| Formula | Symmetry | Method | Calculated band gap [eV] |
|---|---|---|---|
| TiV5 | Cmmm | DFT-HSE06 | 0.00 |